First-principles data

crystal  symmetry  system  method  remark  result
AgAuScY  P4mm  -  PBEsol  -  elastic constant C13 76.35 GPa; elastic constant C33 136.0 GPa; elastic constant C44 39.70 GPa; directionally averaged bare plasma frequency 4.460 eV; ħω_p,ab 4.907 eV; c-axis Drude plasma frequency 3.393 eV
TiWTa2  Fm-3m  -  r2SCAN  -  formation energy 0.0 eV per atom
Ruddlesden–Popper Ti2Sr3O7  -  shear strain of +1.5% between the [100] and [001] directions  PBEsol  without LO-TO splitting  highest phonon wavenumber at q = 0 (without LO–TO splitting) 683 cm⁻¹
NiAlGa  Amm2  on the lattice of NiZnGa  PBEsol  -  D(E) averaged from about 0.2 eV below to about 0.2 eV above EF 0.375 states/eV per atom
HfPS  P4/nmm  -  HSE06  -  calculated band-gap energy 0.0 eV
Al2ZnHf  Cmmm  -  HSE03+SOC  -  D(E) averaged from about 0.4 eV below to about 0.4 eV above EF 0.238 states/eV per atom
HfRb2Cl6  R-3  -  PBEsol  -  crystal density 3.625 g/cm3; average nearest-neighbour interatomic distance 2.686 Å; lattice parameter a 7.142 Å; lattice constant c 17.49 Å; average nearest-neighbor distance at the 6-coordinate Hf site 2.441 Å
AgLaSi2  Cmcm  -  HSE06  -  D(E) averaged from about 0.2 eV below to about 0.2 eV above EF 0.235 states/eV per atom